Task: estimate the MACE-MPA-0 (machine-learned potential) result for Sc2FeVO6 (space group R3).
Answer: Hill-averaged shear modulus GH 64.55 GPa, VRH-averaged elastic modulus E 171.3 GPa, C11 269.1 GPa, C12 142.6 GPa, C13 113.2 GPa and C33 222.2 GPa

Q: What does DFT-PBEsol give for AuAg₉ (space group Pmmm)?
A: The Hill-averaged shear modulus GH is 39.46 GPa, the VRH-averaged elastic modulus E is 107.0 GPa, the VRH Poisson's ratio is 0.356, the longitudinal wave speed cL in a polycrystal is 3.898 km/s, the transverse acoustic velocity vT in polycrystalline form is 1.843 km/s and the elastic-constant Debye temperature TD is 241.6 K.

Q: What does PET-MAD-S 1.6 (machine-learned potential) give for NbSi₅C₆ (space group P4̄m2)?
A: The Hill-averaged shear modulus GH is 116.3 GPa, the VRH-averaged elastic modulus E is 291.1 GPa, the C11 is 408.9 GPa, the C12 is 19.81 GPa, the C13 is 140.0 GPa and the C33 is 344.5 GPa.

Task: estimate the DFT-PBEsol result for Zr₃S (space group P6₃22).
Answer: Hill-averaged shear modulus GH 41.03 GPa, VRH-averaged elastic modulus E 110.5 GPa, C11 175.1 GPa, C12 88.66 GPa, C13 98.06 GPa and C33 161.9 GPa

Q: What does rVV10 give for RuF₂I₂ (space group Cmmm) (remark: not the ground state)?
A: The Hill-averaged shear modulus GH is 20.40 GPa, the VRH-averaged elastic modulus E is 50.94 GPa, the max. atomic spin moment ms is 0.710 Bohr magnetons and the VRH Poisson's ratio is 0.249.

Task: estimate the DFT-r2SCAN result for Rb₃ClBr₂ (space group P3̄m1) (cell parameters taken from Cs₃ClBr₂).
Answer: Hill-averaged shear modulus GH 5.02 GPa, VRH-averaged elastic modulus E 11.60 GPa, C11 12.19 GPa, C12 2.36 GPa and C13 2.31 GPa

Task: estimate the DFT-HSE06 result for In₂PdNi₅ (space group I4/mmm) (remark: doubtful).
Answer: Hill-averaged shear modulus GH 37.76 GPa, VRH-averaged elastic modulus E 103.9 GPa, C11 238.7 GPa, C12 71.45 GPa, C13 120.4 GPa and C33 163.2 GPa

Q: What does SevenNet-0 (machine-learned potential) give for GdNi4Ga2Al (space group R-3m)?
A: The Hill-averaged shear modulus GH is 24.12 GPa, the VRH-averaged elastic modulus E is 67.35 GPa, the C11 is 172.2 GPa, the C12 is 107.6 GPa, the C13 is 77.46 GPa and the C33 is 127.5 GPa.

Q: What does SevenNet-l3i5 (machine-learned potential) give for ZnSiO3 (space group R32)?
A: The Hill-averaged shear modulus GH is 70.79 GPa, the VRH-averaged elastic modulus E is 190.2 GPa, the C11 is 302.7 GPa, the C12 is 197.4 GPa, the C13 is 103.4 GPa and the C33 is 405.0 GPa.

Q: What does MACE-MPA-0 (machine-learned potential) give for LaZn2GeP (space group Cmcm)?
A: The Hill-averaged shear modulus GH is 25.89 GPa, the VRH-averaged elastic modulus E is 68.64 GPa, the VRH Poisson's ratio is 0.326, the longitudinal wave speed cL in a polycrystal is 4.099 km/s, the transverse acoustic velocity vT in polycrystalline form is 2.084 km/s and the elastic-constant Debye temperature TD is 252.8 K.

Q: What does MACE-MPA-0 (machine-learned potential) give for Al₃Mn₃SiGe₂ (space group Amm2)?
A: The Hill-averaged shear modulus GH is 85.26 GPa, the VRH-averaged elastic modulus E is 207.4 GPa, the frequency of the highest optical mode at Γ in the computed cell is 405.3 cm⁻¹, the energy relative to the ordered Fmm2 structure is 1.767 meV per atom, the VRH Poisson's ratio is 0.216 and the longitudinal wave speed cL in a polycrystal is 6.199 km/s.

Q: What does DFT-HSE06 give for SrBiFeSnO6 (space group R3) (on the lattice of SrBiFeTiO6)?
A: The Hill-averaged shear modulus GH is 76.29 GPa, the VRH-averaged elastic modulus E is 199.7 GPa, the C11 is 299.7 GPa, the C12 is 161.7 GPa, the C13 is 104.8 GPa and the C33 is 247.8 GPa.

Q: What does MACE-MPA-0 (machine-learned potential) give for Cu₂LiSbSe₄ (space group I4̄2m)?
A: The Hill-averaged shear modulus GH is 13.09 GPa, the VRH-averaged elastic modulus E is 35.34 GPa, the C11 is 49.24 GPa, the C12 is 32.26 GPa, the C13 is 33.50 GPa and the C33 is 58.14 GPa.

Q: What does DFT-r2SCAN give for MgCdSe2 (space group I-42d)?
A: The Hill-averaged shear modulus GH is 16.50 GPa, the VRH-averaged elastic modulus E is 44.69 GPa, the C11 is 63.15 GPa, the C12 is 44.79 GPa and the C13 is 44.82 GPa.

Q: What does PET-OMat-S (machine-learned potential) give for Bi₂Ru (space group Pnnm)?
A: The Hill-averaged shear modulus GH is 52.04 GPa, the VRH-averaged elastic modulus E is 131.1 GPa, the relative total energy (C2/m phase taken as zero) is -23.57 meV per atom, the VRH Poisson's ratio is 0.259, the longitudinal wave speed cL in a polycrystal is 3.709 km/s and the transverse acoustic velocity vT in polycrystalline form is 2.115 km/s.

Q: What does DFT-PBEsol give for FeNi4Zn2Sn (space group P4/mmm) (remark: not the ground state)?
A: The Hill-averaged shear modulus GH is 36.53 GPa, the VRH-averaged elastic modulus E is 102.2 GPa, the C11 is 261.4 GPa, the C12 is 79.96 GPa, the C13 is 167.0 GPa and the C33 is 176.7 GPa.

Task: estimate the MACE-MPA-0 (machine-learned potential) result for Ir₂Ti₃Ta₃ (space group R32).
Answer: Hill-averaged shear modulus GH 52.09 GPa, VRH-averaged elastic modulus E 144.2 GPa, C11 273.9 GPa, C12 172.3 GPa, C13 173.4 GPa and C33 288.3 GPa

Q: What does SevenNet-0 (machine-learned potential) give for CuSrBaO₂F₂ (space group Cmcm)?
A: The Hill-averaged shear modulus GH is 36.43 GPa, the VRH-averaged elastic modulus E is 95.24 GPa, the VRH Poisson's ratio is 0.307, the longitudinal wave speed cL in a polycrystal is 4.993 km/s, the transverse acoustic velocity vT in polycrystalline form is 2.634 km/s and the elastic-constant Debye temperature TD is 346.5 K.

Task: estimate the PET-OMat-S (machine-learned potential) result for AuPt₂La₆ (space group P3̄1m).
Answer: Hill-averaged shear modulus GH 8.04 GPa, VRH-averaged elastic modulus E 22.55 GPa, C11 45.81 GPa, C12 31.57 GPa, C13 36.41 GPa and C33 49.94 GPa

Q: What does PET-MAD-S 1.6+D3(BJ) (machine-learned potential) give for CI₅NS₂ (space group P1̄) (remark: doubtful: it relaxed to a cell whose proportions differ from the given one's by over 8%)?
A: The Hill-averaged shear modulus GH is 3.59 GPa, the VRH-averaged elastic modulus E is 9.37 GPa and the VRH Poisson's ratio is 0.307.

Q: What does MACE-MPA-0 (machine-learned potential) give for Ni₃Fe₅ (space group Cmmm)?
A: The Hill-averaged shear modulus GH is 62.38 GPa, the VRH-averaged elastic modulus E is 165.0 GPa, the VRH Poisson's ratio is 0.322, the longitudinal wave speed cL in a polycrystal is 5.386 km/s, the transverse acoustic velocity vT in polycrystalline form is 2.758 km/s and the elastic-constant Debye temperature TD is 407.2 K.

Task: estimate the PET-OMat-S (machine-learned potential) result for Ti3Pb (space group Cmcm).
Answer: Hill-averaged shear modulus GH 23.41 GPa, VRH-averaged elastic modulus E 65.30 GPa, VRH Poisson's ratio 0.394, longitudinal wave speed cL in a polycrystal 4.149 km/s, transverse acoustic velocity vT in polycrystalline form 1.732 km/s and elastic-constant Debye temperature TD 219.9 K

Task: estimate the PET-OMat-S (machine-learned potential) result for CrLi₃H₆ (space group C2/m).
Answer: Hill-averaged shear modulus GH 23.45 GPa, VRH-averaged elastic modulus E 59.60 GPa, VRH Poisson's ratio 0.271, longitudinal wave speed cL in a polycrystal 6.893 km/s, transverse acoustic velocity vT in polycrystalline form 3.865 km/s and elastic-constant Debye temperature TD 631.4 K

Task: estimate the MACE-MPA-0 (machine-learned potential) result for Sn₅Si₁₀C (space group P3m1).
Answer: Hill-averaged shear modulus GH 27.62 GPa, VRH-averaged elastic modulus E 72.39 GPa, C11 92.63 GPa, C12 41.29 GPa, C13 45.43 GPa and C33 131.9 GPa